Calculated properties

formula; theory; remark; ΔE_rxn (species adsorbed separately) [eV]
the reaction W(OH)Cl4* → WOCl4* + H* on Si-terminated tetragonal WSi2(112); rev-vdW-DF2; "this method puts whole depositions too far uphill; the surface itself rearranges"; -0.50